Within rSCAN, rhombohedral Zr12N15Br (#146) is found to have a theoretical widest gap near the Fermi level of 1.541 eV and a theoretical gap between filled and empty levels of 0.000 eV.